DFT results

Within PBEsol, Ag2 Hg1 Sn1 Te4 (Fmm2, no. 42) is found to have a lattice parameter a of 9.063 Å, a lattice constant b of 9.099 Å, a lattice parameter c of 12.71 Å, a density ρ of 6.625 g/cm3, an avg. NN distance r<sub>NN</sub> of 2.747 Å and a mean bond length at the Ag site for 4-fold coordination of 2.723 Å. Within r2SCAN, Pb substituting for Al in Mo3Co3Al2 (R32) (1 in 8) is found to have a lattice parameter a of 7.004 Å, a lattice parameter c of 7.633 Å, an avg. dopant–NN distance (13 neighbors) of 2.854 Å and an atomic volume change ΔΩ/Ω<sub>0</sub> of 2.105 %. Au<sub>Hg</sub> (next to 4 Te) in Hg5 Se1 Te4 (I-4, no. 82) (1 in 15) was studied in r2SCAN, where its lattice parameter a equals 10.27 Å, its lattice parameter c equals 6.408 Å, its avg. dopant–NN distance (4 neighbors) equals 2.711 Å and its atomic volume change ΔΩ/Ω<sub>0</sub> equals -1.226 %. Within r2SCAN+D3(BJ), Cl<sub>S</sub> (site 2 of 3) in Mo3 Re1 S6 Te2 (Pmm2, no. 25) (8.33% Cl) is found to have a lattice parameter a of 3.217 Å, a lattice constant b of 12.94 Å, a lattice parameter c of 5.703 Å, an avg. dopant–NN distance (3 neighbors) of 2.534 Å and an atomic volume change ΔΩ/Ω<sub>0</sub> of 0.666 %. Within r2SCAN, Pb<sub>Sb</sub> in Ca1 Sb1 Sr1 (I4/mmm, no. 139) (1 in 10) is found to have a lattice parameter a of 4.889 Å, a lattice parameter c of 17.39 Å, an avg. dopant–NN distance (9 neighbors) of 3.406 Å and an atomic volume change ΔΩ/Ω<sub>0</sub> of 0.156 %. Within r2SCAN, Ru substituting for Fe (6-fold site) in La2Fe3 (P-3m1) (1 in 18) is found to have a lattice parameter a of 4.149 Å, a lattice parameter c of 8.193 Å, an avg. dopant–NN distance (6 neighbors) of 2.484 Å and an atomic volume change ΔΩ/Ω<sub>0</sub> of 1.322 %. Ga substituting for Al (site 1 of 3) in AgAl5 (P4/mmm) (1 in 20) was studied in r2SCAN, where its lattice parameter a equals 2.873 Å, its lattice parameter c equals 11.77 Å, its avg. dopant–NN distance (12 neighbors) equals 2.842 Å and its atomic volume change ΔΩ/Ω<sub>0</sub> equals 0.120 %. Within r2SCAN, Ag1 Ni1 Te2 (R-3m, no. 166) is found to have a lattice parameter a of 3.811 Å and a lattice parameter c of 20.69 Å. Within r2SCAN, Ag1 Pd3 Zn1 (C2/m, no. 12) is found to have a lattice parameter a of 14.79 Å, a lattice constant b of 2.878 Å and a lattice parameter c of 7.278 Å. Within PBEsol, a (110) film of Sc3GaO (about 13 Å thick (on the ordered crystal's own axes)) is found to have a lattice parameter a of 5.858 Å, a lattice constant b of 8.697 Å, an avg. NN distance r<sub>NN</sub> of 2.291 Å and a height difference Δz between the highest and lowest atoms of 11.63 Å. Be<sub>Sn</sub> in L12 Pt<sub>3</sub>Sn (1 in 8) was studied in r2SCAN, where its lattice parameter a equals 4.001 Å, its avg. dopant–NN distance (12 neighbors) equals 2.759 Å and its atomic volume change ΔΩ/Ω<sub>0</sub> equals -1.798 %. Within r2SCAN, P substituting for N (6-fold site) in LaTaN2O (Fmm2) (1 in 16) is found to have a lattice parameter a of 7.916 Å, a lattice constant b of 8.382 Å, a lattice parameter c of 8.228 Å, an avg. dopant–NN distance (2 neighbors) of 2.347 Å and an atomic volume change ΔΩ/Ω<sub>0</sub> of 3.178 %.